Relaxed structures from a DFT study of these cases:
- an O vacancy with added 2 F near the interface of amorphous HfO2 on amorphous SiO2 (model 2)
- an O vacancy near the interface of amorphous HfO2 on amorphous SiO2 (model 2)

They can include metastable forms and reference structures, such as a clean host or a free molecule. Learned potentials proposed many of the starting structures, and made any amorphous part.

A periodic cell (F2Hf40O149Si35), relaxed in r2SCAN:
226
Lattice="11 0 0 0 11 0 0 0 24.807" pbc="T T T"
O 3.116 1.649 0
Hf 7.716 1.765 0.302
O 4.981 9.361 0.434
O 2.447 9.873 0.442
O 7.245 7.999 0.514
Hf 1.401 0.703 0.647
O 0.74 7.684 0.67
O 8.731 3.312 1.029
Hf 6.638 4.483 1.096
O 5.331 6.143 1.154
Hf 8.621 9.259 1.28
O 4.525 3.822 1.409
Hf 10.543 4.186 1.46
Hf 4.52 1.844 1.611
O 0.309 2.195 1.611
Hf 3.367 5.53 1.611
O 8.22 0.213 1.702
Hf 5.415 8.012 1.838
O 3.385 7.73 1.939
O 6.518 2.291 1.983
O 1.564 4.477 2.134
Hf 1.568 8.683 2.136
O 0.667 10.64 2.216
O 9.905 8.51 2.491
O 2.76 1.23 2.588
O 7.405 5.262 2.659
O 6.854 9.202 2.834
O 5.128 0.302 2.884
O 10.255 5.46 2.988
Hf 7.08 0.339 3.364
Hf 0.716 1.377 3.514
O 1.181 7.213 3.542
O 3.289 5.622 3.656
O 5.43 7.189 3.914
Hf 1.287 5.133 4.012
Hf 10.151 7.281 4.011
O 2.333 9.605 4.123
Hf 3.644 0.168 4.314
O 0.061 3.182 4.349
Hf 7.244 5.491 4.552
O 7.597 1.756 4.677
O 10.252 0.739 4.754
O 8.287 7.279 4.805
O 7.94 10.116 4.896
O 2.016 1.31 5.046
O 5.56 4.395 4.972
Hf 6.518 8.567 4.997
O 4.499 1.865 5.072
O 10.775 8.863 5.241
O 5.052 9.991 5.221
O 8.197 4.048 5.39
Hf 4.302 5.972 5.39
O 0.026 5.965 5.482
Hf 9.504 2.564 5.648
O 2.454 4.513 5.648
Hf 1.718 8.922 5.931
Hf 6.231 2.65 5.956
O 6.323 6.611 6.127
Hf 9.527 10.333 6.092
Hf 2.957 2.712 6.228
O 3.116 7.46 6.177
O 2.889 10.374 6.78
O 6.115 0.888 7.026
O 6.408 8.872 7.019
O 8.985 1.045 7.088
O 4.599 3.139 7.248
O 10.11 3.756 7.204
Hf 0.177 5.52 7.383
O 0.401 10.083 7.447
O 8.986 8.903 7.51
Hf 4.945 10.23 7.484
O 4.475 5.681 7.64
O 7.235 3.248 7.723
Hf 7.556 7.304 7.728
O 1.065 7.51 7.727
O 1.921 2.15 7.804
O 9.465 6.411 8.023
O 1.936 4.985 8.252
Hf 3.054 6.838 8.318
Hf 1.784 0.157 8.619
Hf 7.397 1.213 8.695
Hf 10.553 8.579 8.726
Hf 5.408 4.134 8.807
O 7.112 5.497 8.85
O 4.024 8.62 8.758
Hf 8.824 4.263 8.913
O 3.732 0.482 8.968
O 6.228 10.525 9.05
Hf 1.563 3.358 9.536
O 10.817 4.599 9.461
O 7.284 7.996 9.509
O 5.942 2.314 9.646
O 8.896 2.415 9.635
O 0.589 1.452 9.713
O 3.603 3.436 9.968
O 1.79 9.576 10.035
O 10.293 9.993 10.159
O 8.098 0.178 10.449
O 3.025 6.742 10.356
O 10.859 7.408 10.383
O 5.28 5.275 10.525
Hf 4.466 1.347 10.695
Hf 6.666 9.537 10.725
O 8.82 5.282 10.832
Hf 3.595 8.684 10.825
Hf 9.911 1.069 10.896
Hf 6.947 6.382 10.976
O 4.717 10.319 11.145
O 1.598 4.568 11.207
Hf 10.775 5.58 11.316
O 5.434 7.906 11.27
F 10.48 2.927 11.638
Hf 3.569 5.029 11.614
O 2.717 1.647 11.687
Hf 0.335 9.096 11.727
O 8.034 7.989 11.824
O 5.947 1.338 12.052
O 0.469 0.326 12.235
O 2.262 9.051 12.629
O 0.433 7.179 12.719
O 6.762 5.66 12.806
O 7.217 10.075 12.785
Si 1.725 1.178 12.87
O 8.556 1.359 12.89
O 4.732 3.994 12.915
Si 7.014 0.694 12.989
O 9.826 9.431 13.008
Si 8.347 8.86 13.126
O 2.914 6.19 13.159
Si 6.104 4.456 13.635
O 0.598 4.998 13.561
O 1.244 2.428 13.784
O 7.276 3.307 13.837
Si 1.451 6.401 13.753
O 2.531 0.247 13.936
Si 8.602 2.476 14.138
O 9.835 3.455 14.214
Si 2.393 9.668 14.16
Si 0.411 3.631 14.41
O 6.568 0.85 14.513
O 7.942 8.194 14.521
O 3.672 8.979 14.836
O 1.095 9.399 15.123
O 5.863 4.865 15.198
O 1.388 6.895 15.304
F 8.835 1.566 15.409
O 8.289 5.83 15.731
Si 8.493 7.446 15.844
Si 5.929 0.416 15.9
O 0.833 3.978 15.924
O 4.435 1.032 16.048
O 10.036 7.849 15.962
Si 0.611 8.135 16.046
O 5.86 9.824 15.969
Si 4.539 8.926 16.185
Si 7.041 4.933 16.299
O 5.078 7.45 16.49
O 7.538 3.473 16.778
O 6.807 0.97 17.129
O 2.493 2.39 17.089
O 7.632 7.908 17.14
Si 3.956 1.826 17.384
Si 1.303 3.432 17.364
O 3.702 9.464 17.455
Si 6.235 7.201 17.607
O 0.905 8.348 17.632
Si 6.698 2.469 17.73
O 5.122 2.905 17.73
O 6.475 5.617 17.652
O 0 2.767 18.079
O 1.899 4.548 18.396
O 3.886 0.818 18.645
Si 3.51 10.27 18.846
O 5.725 7.747 18.995
Si 0.752 9.101 19.081
O 7.288 2.409 19.208
O 10.442 10.052 19.19
O 1.976 10.125 19.257
O 9.454 4.412 19.508
Si 10.46 3.123 19.57
Si 1.998 4.421 20.026
O 4.422 9.71 20.048
O 8.081 10.95 20.072
Si 8.063 1.541 20.316
O 9.642 1.933 20.265
O 0.734 8.102 20.355
Si 5.201 8.35 20.375
Si 9.385 10.042 20.416
O 0.778 3.435 20.47
O 3.421 3.83 20.518
O 8.943 8.508 20.502
O 7.735 6.281 20.582
O 1.795 5.839 20.726
Si 8.962 5.242 20.817
O 4.295 7.264 21.146
O 10.228 6.095 21.285
Si 0.66 6.812 21.331
Si 7.833 7.728 21.331
O 6.491 8.629 21.292
O 5.892 4.095 21.584
O 7.336 1.906 21.707
Si 4.312 3.919 21.868
O 9.984 10.448 21.862
O 8.491 4.223 21.983
Si 7.148 3.397 22.336
O 4.177 2.442 22.589
O 3.873 5.246 22.712
Si 4.306 6.833 22.715
O 0.921 7.08 22.896
O 8.236 7.538 22.887
O 3.892 10.716 23.196
O 5.789 6.88 23.334
Si 9.958 10.84 23.43
O 3.499 8.05 23.467
Si 4.229 1.236 23.652
O 0.398 0.453 23.829
O 8.841 0.961 23.754
O 6.86 3.238 23.923
Si 7.24 6.971 24.031
Si 3.709 9.453 24.27
Si 0.963 6.482 24.42
O 9.589 9.618 24.443
O 7.684 5.576 24.623
O 5.524 1.188 24.667
O 10.878 5.289 24.699
O 2.418 5.853 24.745

A periodic cell (F2Hf40O149Si35), relaxed in r2SCAN:
226
Lattice="11 0 0 0 11 0 0 0 24.807" pbc="T T T"
O 3.075 1.67 0.034
O 2.465 5.787 0.028
Hf 7.688 1.758 0.309
O 4.925 9.362 0.437
O 7.217 8.015 0.509
O 2.403 9.871 0.463
Hf 1.361 0.705 0.647
O 0.779 7.642 0.639
O 8.706 3.301 1.019
Hf 6.578 4.49 1.073
O 5.29 6.147 1.217
Hf 8.606 9.256 1.304
O 4.493 3.826 1.503
Hf 10.515 4.166 1.491
O 0.288 2.193 1.598
O 8.216 0.215 1.708
Hf 4.472 1.844 1.651
Hf 3.319 5.528 1.763
Hf 5.371 8.036 1.843
O 6.493 2.236 2.01
O 3.348 7.701 2.019
Hf 1.495 8.674 2.138
O 1.522 4.481 2.209
O 0.63 10.652 2.218
O 9.991 8.532 2.432
O 2.717 1.24 2.635
O 7.389 5.194 2.636
O 6.82 9.234 2.82
O 5.069 0.306 2.927
O 10.203 5.486 2.99
Hf 7.034 0.372 3.345
Hf 0.68 1.371 3.51
O 1.177 7.199 3.56
O 3.207 5.452 3.909
O 5.368 7.257 3.943
Hf 10.137 7.317 4.005
Hf 1.136 5.109 4.093
O 2.296 9.634 4.129
O 10.902 3.162 4.243
Hf 3.601 0.194 4.381
Hf 7.299 5.477 4.52
O 8.23 7.331 4.593
O 7.537 1.765 4.698
O 10.231 0.719 4.769
O 7.94 10.139 4.886
O 5.581 4.45 4.975
Hf 6.541 8.606 5.002
O 1.938 1.36 5.092
O 4.412 1.929 5.099
O 10.765 8.89 5.208
O 5.051 10.019 5.239
O 8.196 4.051 5.407
Hf 4.416 6.098 5.418
O 10.872 6.034 5.503
Hf 9.446 2.527 5.631
O 1.817 4.389 5.917
Hf 1.697 8.904 5.912
Hf 6.155 2.676 5.957
O 6.437 6.633 6.098
Hf 9.519 10.32 6.099
O 3.103 7.466 6.179
Hf 2.838 2.741 6.311
O 2.888 10.389 6.749
O 6.051 0.915 7.046
O 6.401 8.858 7.028
O 8.939 1.006 7.101
O 4.539 3.235 7.232
O 10.087 3.686 7.187
Hf 0.318 5.33 7.344
O 8.993 8.834 7.452
O 0.413 9.973 7.453
Hf 4.944 10.214 7.498
O 4.523 5.743 7.591
O 7.193 3.247 7.727
O 1.075 7.405 7.722
Hf 7.584 7.28 7.752
O 1.989 2.124 7.934
O 9.51 6.359 8.033
Hf 3.045 6.805 8.336
O 2.021 4.948 8.43
Hf 1.831 0.057 8.605
Hf 7.373 1.213 8.68
Hf 10.539 8.43 8.675
Hf 5.39 4.128 8.82
O 7.11 5.499 8.839
O 3.986 8.64 8.755
Hf 8.828 4.255 8.878
O 3.756 0.459 9.028
O 6.225 10.507 9.058
O 10.841 4.527 9.433
O 7.344 8.021 9.524
O 0.53 1.265 9.571
O 8.882 2.408 9.633
O 5.916 2.303 9.656
Hf 1.549 3.223 9.756
O 3.628 3.416 10.043
O 1.787 9.539 10.055
O 10.252 9.845 10.147
O 8.106 0.152 10.395
O 3.039 6.764 10.358
O 10.878 7.339 10.42
O 5.282 5.308 10.504
Hf 4.462 1.374 10.74
Hf 9.937 0.946 10.771
O 8.787 5.241 10.832
Hf 3.597 8.69 10.832
Hf 6.673 9.572 10.763
Hf 6.948 6.423 10.951
O 5.447 7.936 11.209
O 4.714 10.343 11.216
O 1.607 4.615 11.298
Hf 10.754 5.531 11.285
F 10.847 2.797 11.36
O 2.544 1.717 11.579
Hf 3.592 5.098 11.638
Hf 0.319 8.985 11.701
O 8.001 8.049 11.848
O 5.996 1.359 12.087
O 0.426 0.207 12.151
O 2.185 8.964 12.633
O 8.689 1.554 12.72
Si 1.634 1.111 12.794
O 6.649 5.869 12.824
O 0.452 6.791 12.836
O 7.383 10.2 12.811
O 4.773 4.021 12.896
Si 7.164 0.831 12.987
O 3.122 6.447 13.078
O 9.916 9.268 13.077
Si 8.377 8.873 13.163
O 7.441 3.553 13.572
O 10.105 3.913 13.617
Si 6.127 4.565 13.585
O 2.582 0.209 13.76
O 1.023 2.182 13.84
Si 8.851 2.871 13.754
Si 1.703 6.325 13.822
O 1.575 4.72 13.997
Si 2.402 9.656 14.12
Si 0.546 3.591 14.415
O 6.842 1.038 14.542
O 7.949 8.217 14.555
O 3.725 9.016 14.754
F 9.187 2.179 15.132
O 5.926 4.785 15.184
O 1.151 9.456 15.16
O 1.533 6.966 15.32
O 8.319 5.83 15.723
Si 6.04 0.524 15.827
Si 8.55 7.445 15.846
O 5.919 9.931 15.805
O 4.538 1.147 15.935
O 10.106 7.816 15.915
O 0.436 3.687 16.022
Si 0.675 8.154 16.044
Si 4.627 9.001 16.079
Si 7.081 4.924 16.303
O 5.195 7.536 16.392
O 7.583 3.491 16.84
O 2.506 2.424 16.94
O 6.853 0.991 17.137
O 7.71 7.91 17.163
Si 3.977 1.877 17.283
Si 1.198 3.264 17.382
O 3.785 9.512 17.36
O 6.471 5.645 17.612
Si 6.276 7.234 17.568
O 0.906 8.344 17.645
O 5.145 2.922 17.729
Si 6.723 2.481 17.762
O 0.045 2.507 18.249
O 1.791 4.419 18.381
O 3.844 0.852 18.526
Si 3.552 10.292 18.761
O 5.699 7.732 18.949
Si 0.782 9.089 19.101
O 7.304 2.393 19.244
O 2.041 10.075 19.228
O 10.487 10.064 19.23
O 9.51 4.334 19.543
Si 10.482 3.02 19.684
Si 1.972 4.367 20.008
O 4.509 9.778 19.954
O 8.08 10.927 20.092
Si 5.21 8.383 20.324
Si 8.035 1.512 20.375
O 9.615 1.899 20.43
O 0.747 8.104 20.392
Si 9.393 10.021 20.424
O 3.418 3.824 20.494
O 8.959 8.481 20.47
O 0.794 3.387 20.571
O 1.776 5.824 20.62
O 7.761 6.246 20.551
Si 8.98 5.2 20.819
O 4.257 7.36 21.128
O 6.51 8.607 21.237
O 10.229 6.077 21.297
Si 0.676 6.773 21.319
Si 7.845 7.698 21.293
O 5.86 4.117 21.608
O 7.253 1.889 21.735
Si 4.275 3.948 21.864
O 9.962 10.397 21.888
O 8.464 4.198 21.985
Si 7.108 3.395 22.349
O 4.124 2.488 22.623
O 3.821 5.304 22.657
Si 4.264 6.888 22.687
O 1 6.949 22.887
O 8.206 7.526 22.864
O 3.836 10.749 23.215
O 5.737 6.932 23.334
Si 9.921 10.824 23.442
O 3.439 8.075 23.464
O 8.795 0.941 23.75
Si 4.182 1.27 23.676
O 0.358 0.448 23.833
O 6.821 3.24 23.939
Si 7.197 6.998 24.016
Si 3.654 9.472 24.272
Si 1.018 6.405 24.434
O 9.557 9.608 24.461
O 7.61 5.591 24.604
O 5.476 1.206 24.688
O 10.911 5.232 24.718

A periodic cell (F2Hf40O149Si35), relaxed in r2SCAN:
226
Lattice="11 0 0 0 11 0 0 0 24.807" pbc="T T T"
Hf 7.712 1.77 0.303
O 4.956 9.38 0.424
O 2.421 9.891 0.431
O 7.25 8.026 0.487
Hf 1.396 0.732 0.653
O 0.711 7.691 0.703
O 8.709 3.333 1.035
Hf 6.624 4.505 1.088
O 5.307 6.163 1.135
Hf 8.6 9.28 1.298
O 4.514 3.842 1.418
Hf 10.516 4.215 1.46
Hf 4.502 1.865 1.606
O 0.28 2.221 1.604
Hf 3.346 5.551 1.611
O 8.219 0.238 1.714
Hf 5.394 8.031 1.82
O 3.36 7.758 1.941
O 6.506 2.292 1.986
O 1.533 4.502 2.134
Hf 1.538 8.707 2.15
O 0.64 10.666 2.211
O 9.877 8.543 2.515
O 2.729 1.258 2.567
O 7.364 5.279 2.668
O 6.815 9.235 2.825
O 5.094 0.326 2.887
O 10.224 5.504 2.976
Hf 7.048 0.383 3.349
Hf 0.645 1.401 3.505
O 1.134 7.257 3.572
O 3.237 5.665 3.65
O 5.394 7.215 3.891
Hf 1.237 5.175 4.003
Hf 10.092 7.312 4.032
O 2.265 9.651 4.14
Hf 3.59 0.206 4.291
O 10.986 3.212 4.331
Hf 7.154 5.55 4.555
O 10.168 0.774 4.733
O 7.526 1.803 4.676
O 8.221 7.318 4.816
O 7.861 10.164 4.904
O 1.95 1.333 5.027
O 5.479 4.442 4.997
Hf 6.435 8.623 4.997
O 4.427 1.903 5.059
O 4.945 10.008 5.229
O 10.7 8.9 5.266
O 8.094 4.095 5.4
Hf 4.223 6.021 5.396
O 10.957 5.986 5.48
Hf 9.417 2.609 5.62
O 2.396 4.538 5.63
Hf 6.147 2.685 5.949
Hf 1.64 8.981 5.944
O 6.219 6.7 6.122
Hf 9.451 10.387 6.105
Hf 2.869 2.737 6.218
O 3.024 7.509 6.176
O 2.796 10.427 6.837
O 6.032 0.916 7.033
O 6.33 8.956 7.028
O 8.906 1.108 7.076
O 10 3.815 7.179
O 4.505 3.145 7.251
Hf 0.056 5.572 7.383
O 8.895 8.986 7.528
O 0.304 10.137 7.47
Hf 4.848 10.272 7.518
O 4.351 5.7 7.602
O 7.129 3.264 7.731
Hf 7.452 7.385 7.74
O 0.978 7.558 7.731
O 1.796 2.187 7.782
O 9.388 6.519 8.024
O 1.818 5.042 8.232
Hf 2.957 6.875 8.306
Hf 1.703 0.212 8.648
Hf 7.284 1.254 8.704
O 6.971 5.562 8.733
O 3.937 8.646 8.747
Hf 10.463 8.6 8.714
Hf 5.302 4.176 8.792
Hf 8.693 4.278 8.868
O 3.621 0.556 9.034
O 6.053 10.615 9.128
Hf 1.47 3.428 9.499
O 10.686 4.601 9.461
O 7.155 8.1 9.512
O 5.858 2.381 9.692
O 8.815 2.436 9.663
O 0.515 1.545 9.776
O 3.478 3.502 9.953
O 1.697 9.589 10.022
O 10.237 9.992 10.192
O 8.05 0.131 10.335
O 2.898 6.767 10.35
O 10.737 7.442 10.417
O 5.155 5.361 10.464
O 8.628 5.385 10.637
Hf 9.833 0.943 10.836
Hf 4.417 1.377 10.777
Hf 3.492 8.714 10.807
Hf 6.547 9.639 10.818
Hf 6.808 6.481 10.909
O 1.415 4.566 11.244
O 4.569 10.361 11.22
Hf 10.583 5.609 11.317
O 5.324 7.985 11.255
Hf 3.442 5.038 11.582
Hf 0.285 9.018 11.748
O 2.674 1.686 11.752
F 10.128 3.085 11.833
O 7.904 8.085 11.827
O 5.976 1.245 12.075
O 0.428 0.305 12.212
O 2.186 8.961 12.612
O 8.681 1.475 12.651
O 4.706 3.941 12.74
O 6.534 5.86 12.768
O 0.367 7 12.775
Si 1.685 1.123 12.899
F 9.317 4.899 12.943
O 7.31 10.211 12.857
Si 7.169 0.869 13.026
O 7.362 3.42 13.05
O 9.829 9.35 13.043
Si 8.95 3.179 13.083
O 2.848 6.102 13.183
Si 8.307 8.887 13.152
Si 6.103 4.447 13.379
Si 1.393 6.236 13.834
O 2.538 0.158 13.892
O 1.187 2.284 13.901
O 0.667 4.792 13.88
Si 2.395 9.588 14.132
O 9.772 3.033 14.464
O 7.931 8.17 14.529
O 6.907 1.109 14.587
Si 0.343 3.421 14.644
O 3.729 8.93 14.714
O 6.076 4.475 15.005
O 1.134 9.339 15.141
O 1.401 6.837 15.353
O 8.342 5.767 15.633
O 5.941 9.907 15.721
Si 6.112 0.497 15.838
Si 8.517 7.381 15.816
O 4.628 1.144 16.004
O 10.047 7.822 15.954
Si 4.664 8.958 16.016
Si 0.627 8.082 16.063
O 0.679 3.692 16.185
Si 7.16 4.765 16.161
O 5.191 7.475 16.309
O 7.739 3.385 16.773
O 7.66 7.78 17.144
O 6.965 0.89 17.155
O 2.696 2.449 17.158
O 3.837 9.483 17.3
Si 4.151 1.84 17.398
O 6.424 5.478 17.413
Si 6.229 7.064 17.485
Si 1.372 3.261 17.559
O 0.908 8.304 17.647
Si 6.913 2.4 17.755
O 5.343 2.857 17.821
O 0.237 2.439 18.392
O 1.851 4.478 18.534
O 4.036 0.761 18.595
Si 3.627 10.217 18.727
O 5.62 7.456 18.894
Si 0.832 9.088 19.081
O 2.092 10.08 19.148
O 7.556 2.356 19.21
O 10.546 10.066 19.249
O 9.643 4.261 19.587
Si 10.623 2.964 19.801
O 4.528 9.59 19.898
O 8.16 10.902 20.148
Si 2.046 4.403 20.153
Si 5.228 8.196 20.255
Si 8.164 1.487 20.413
O 0.831 8.102 20.368
O 9.749 1.846 20.549
O 3.513 3.863 20.549
O 7.857 6.18 20.5
O 9.041 8.443 20.461
Si 9.467 9.985 20.454
O 0.897 3.389 20.717
Si 9.079 5.157 20.82
O 1.858 5.836 20.823
O 4.288 7.235 21.14
O 6.558 8.485 21.1
Si 7.914 7.633 21.242
O 10.295 6.077 21.288
Si 0.708 6.829 21.36
O 5.956 4.143 21.609
O 7.314 1.901 21.719
Si 4.382 3.946 21.907
O 10.033 10.339 21.923
O 8.56 4.187 22.012
Si 7.188 3.4 22.349
O 4.238 2.462 22.606
Si 4.312 6.858 22.718
O 3.93 5.255 22.773
O 8.249 7.503 22.826
O 0.902 7.137 22.927
O 3.887 10.733 23.187
O 5.793 6.97 23.322
O 3.479 8.067 23.453
Si 9.963 10.821 23.459
Si 4.242 1.245 23.653
O 0.38 0.493 23.844
O 8.811 0.921 23.75
O 6.87 3.244 23.931
Si 7.25 7.002 23.999
Si 3.684 9.47 24.259
Si 0.937 6.507 24.435
O 9.616 9.612 24.491
O 7.654 5.598 24.606
O 5.527 1.189 24.679
O 10.85 5.312 24.695
O 3.119 1.665 24.795
O 2.392 5.872 24.751

A periodic cell (F2Hf40O149Si35), relaxed in HSE06:
226
Lattice="11 0 0 0 11 0 0 0 24.807" pbc="T T T"
Hf 7.728 1.771 0.29
O 4.956 9.378 0.426
O 2.428 9.891 0.425
O 7.247 8.028 0.48
Hf 1.408 0.73 0.653
O 0.729 7.686 0.699
O 8.73 3.325 1.024
Hf 6.63 4.498 1.092
O 5.315 6.156 1.152
Hf 8.607 9.279 1.275
O 4.519 3.84 1.421
Hf 10.531 4.211 1.459
Hf 4.517 1.865 1.595
O 0.296 2.217 1.611
Hf 3.354 5.547 1.617
O 8.214 0.23 1.702
Hf 5.399 8.028 1.819
O 3.37 7.756 1.943
O 6.518 2.303 1.956
O 1.542 4.502 2.138
Hf 1.553 8.704 2.144
O 0.658 10.664 2.21
O 9.865 8.537 2.503
O 2.745 1.25 2.562
O 7.372 5.253 2.677
O 6.808 9.234 2.825
O 5.112 0.35 2.896
O 10.241 5.499 2.978
Hf 7.063 0.37 3.35
Hf 0.653 1.395 3.506
O 1.132 7.264 3.564
O 3.235 5.671 3.654
O 5.406 7.206 3.895
Hf 1.238 5.178 4.002
Hf 10.097 7.316 4.022
O 2.277 9.653 4.145
Hf 3.602 0.209 4.288
O 10.988 3.201 4.329
Hf 7.152 5.543 4.556
O 10.173 0.774 4.734
O 7.524 1.792 4.674
O 8.223 7.305 4.801
O 7.87 10.152 4.897
O 1.963 1.332 5.021
O 5.476 4.442 5.001
Hf 6.441 8.616 4.997
O 4.429 1.898 5.074
O 4.952 10.004 5.229
O 10.706 8.903 5.262
O 8.067 4.073 5.413
Hf 4.224 6.016 5.4
O 10.964 5.992 5.475
Hf 9.414 2.604 5.616
O 2.4 4.529 5.622
Hf 1.645 8.98 5.943
Hf 6.15 2.683 5.955
O 6.228 6.699 6.123
Hf 9.456 10.385 6.103
Hf 2.876 2.734 6.22
O 3.017 7.5 6.182
O 2.8 10.418 6.849
O 6.036 0.917 7.044
O 6.333 8.952 7.028
O 8.909 1.107 7.064
O 4.511 3.15 7.248
O 9.993 3.819 7.171
Hf 0.051 5.571 7.376
O 8.906 8.975 7.522
O 0.306 10.133 7.469
Hf 4.855 10.27 7.524
O 4.347 5.699 7.603
O 7.119 3.263 7.748
Hf 7.453 7.385 7.748
O 0.971 7.553 7.733
O 1.804 2.18 7.784
O 9.378 6.502 8.017
O 1.811 5.042 8.223
Hf 2.953 6.871 8.306
Hf 1.706 0.21 8.649
Hf 7.277 1.26 8.714
O 6.966 5.562 8.743
O 3.936 8.64 8.746
Hf 10.468 8.604 8.717
Hf 5.297 4.173 8.799
Hf 8.691 4.282 8.866
O 3.617 0.544 9.048
O 6.055 10.613 9.134
Hf 1.466 3.431 9.494
O 10.684 4.603 9.452
O 7.178 8.099 9.521
O 5.847 2.377 9.699
O 8.817 2.434 9.655
O 0.523 1.546 9.777
O 3.469 3.505 9.959
O 1.697 9.575 10.022
O 10.248 9.999 10.188
O 8.055 0.132 10.333
O 2.904 6.767 10.349
O 10.734 7.449 10.416
O 5.154 5.354 10.47
O 8.633 5.388 10.632
Hf 9.834 0.947 10.833
Hf 4.419 1.362 10.786
Hf 3.498 8.713 10.8
Hf 6.557 9.636 10.824
Hf 6.806 6.48 10.912
O 1.411 4.57 11.233
O 5.33 7.983 11.239
O 4.58 10.35 11.227
Hf 10.583 5.614 11.306
Hf 3.441 5.035 11.583
Hf 0.29 9.021 11.745
O 2.686 1.664 11.771
F 10.121 3.07 11.835
O 7.888 8.083 11.846
O 5.986 1.232 12.071
O 0.43 0.299 12.21
O 2.185 8.961 12.617
O 8.682 1.472 12.656
O 4.706 3.941 12.745
O 6.538 5.845 12.764
O 0.368 6.988 12.768
Si 1.683 1.111 12.906
F 9.318 4.88 12.935
O 7.322 10.212 12.859
Si 7.173 0.868 13.029
O 9.83 9.338 13.035
Si 8.95 3.171 13.088
O 7.361 3.407 13.064
O 2.841 6.093 13.185
Si 8.31 8.887 13.161
Si 6.104 4.44 13.381
Si 1.387 6.226 13.832
O 2.517 0.148 13.911
O 1.183 2.276 13.899
O 0.669 4.781 13.882
Si 2.383 9.578 14.14
O 9.775 3.026 14.465
O 7.946 8.18 14.544
O 6.897 1.098 14.585
Si 0.344 3.412 14.644
O 3.716 8.93 14.727
O 6.074 4.479 15.004
O 1.123 9.322 15.144
O 1.383 6.827 15.348
O 8.329 5.774 15.645
O 5.928 9.909 15.726
Si 6.108 0.495 15.84
Si 8.511 7.384 15.833
O 4.631 1.146 16.014
O 10.041 7.813 15.988
Si 4.653 8.962 16.025
Si 0.621 8.069 16.07
O 0.686 3.68 16.181
Si 7.149 4.77 16.165
O 5.178 7.481 16.318
O 7.727 3.392 16.775
O 6.97 0.891 17.147
O 2.705 2.455 17.16
O 7.644 7.779 17.151
O 3.835 9.489 17.309
Si 4.153 1.837 17.407
O 6.406 5.48 17.41
Si 6.215 7.063 17.488
Si 1.379 3.259 17.555
O 0.92 8.293 17.649
Si 6.916 2.397 17.753
O 5.347 2.844 17.835
O 0.244 2.441 18.387
O 1.855 4.474 18.53
O 4.02 0.761 18.601
Si 3.628 10.216 18.736
O 5.609 7.448 18.897
Si 0.839 9.071 19.084
O 7.571 2.346 19.199
O 10.556 10.05 19.246
O 2.1 10.057 19.166
O 9.659 4.265 19.587
Si 10.633 2.965 19.795
O 4.545 9.595 19.896
Si 2.051 4.397 20.146
O 8.18 10.901 20.148
Si 5.231 8.197 20.255
Si 8.178 1.486 20.405
O 0.83 8.085 20.367
O 9.759 1.849 20.539
O 3.516 3.858 20.546
O 7.874 6.183 20.494
O 9.05 8.448 20.481
Si 9.484 9.985 20.456
O 0.908 3.381 20.709
Si 9.088 5.157 20.817
O 1.858 5.826 20.814
O 4.288 7.248 21.143
O 6.564 8.476 21.094
Si 7.921 7.63 21.243
O 10.301 6.071 21.298
Si 0.715 6.817 21.362
O 5.954 4.132 21.607
O 7.325 1.901 21.706
Si 4.382 3.943 21.902
O 10.061 10.351 21.916
O 8.558 4.185 21.998
Si 7.193 3.395 22.338
O 4.232 2.463 22.603
Si 4.313 6.86 22.715
O 3.935 5.258 22.758
O 8.239 7.494 22.827
O 0.919 7.119 22.925
O 3.893 10.732 23.185
O 5.789 6.963 23.327
O 3.487 8.07 23.451
Si 9.976 10.823 23.452
Si 4.246 1.244 23.646
O 8.816 0.909 23.739
O 0.384 0.5 23.85
O 6.889 3.241 23.921
Si 7.244 6.996 24
Si 3.691 9.47 24.256
Si 0.956 6.5 24.436
O 9.628 9.611 24.476
O 7.652 5.601 24.614
O 5.531 1.194 24.666
O 10.871 5.308 24.699
O 3.129 1.661 24.792
O 2.408 5.868 24.754
